With ωB97M-V//ωB97X-D3(BJ), we obtain for gaseous GeEtCl3 (name: trichloro(ethyl)germane) a change in the cation's energy on relaxing from the neutral's geometry of -0.81 eV.